Calculated properties

| Formula | Symmetry | System | observed | Method | Result |
|---|---|---|---|---|---|
| In5AlN6 | R3 | Se substituting for N (site 3 of 4), 1 in 12 | - | PBE | a-axis length 6.163 angstrom; unit-cell parameter c 17.56 angstrom; average distance from the dopant site to its 4 nearest neighbors 2.588 angstrom; atomic volume change ΔΩ/Ω0 6.840 % |
| ordered GeS₁.₄Se₀.₆ | P3m1 | Cl substitutional on S (ClS) (site 6 of 7), doped with 3.57% chlorine | - | PBE+D3(BJ) | a-axis length 3.471 angstrom; unit-cell parameter c 29.29 angstrom; average distance from the dopant site to its 3 nearest neighbors 2.624 angstrom; atomic volume change ΔΩ/Ω0 0.688 % |
| PbSiAs₂ | R3m | Al substitutional on Si (AlSi), biaxially strained by -1.5% in the ordered crystal's own (0001) plane, 1 out of 7 | - | PBE+D3(BJ) | a-axis length 3.820 angstrom; average distance from the dopant site to its 4 nearest neighbors 2.496 angstrom |
| ordered W₀.₅Mo₀.₅Se₂ | P6̄m2 | - | - | PBE+D3(BJ) | a-axis length 3.277 angstrom; unit-cell parameter c 12.75 angstrom |
| ScAlSb₂ | R3m | - | - | PBE | a-axis length 4.469 angstrom; unit-cell parameter c 23.03 angstrom |
| LaBi₂FeO₆ | R3 | Pb substitutional on Bi (PbBi) (6-fold site), substituted fraction x = 1/8 | - | PBEsol | a-axis length 5.939 angstrom; unit-cell parameter c 14.35 angstrom; average distance from the dopant site to its 6 nearest neighbors 2.555 angstrom; atomic volume change ΔΩ/Ω0 -0.513 % |
| spinel cadmium indate | - | - | a = 9.167 Å (spinel) | PBEsol | a-axis length 9.209 angstrom |
| orthorhombic germanium monosulfide | - | Ag substitutional on Ge (AgGe), doped with 6.25% silver | - | rev-vdW-DF2 | a-axis length 10.52 angstrom; unit-cell edge length b 3.673 angstrom; unit-cell parameter c 4.312 angstrom; average distance from the dopant site to its 3 nearest neighbors 2.528 angstrom; atomic volume change ΔΩ/Ω0 0.037 % |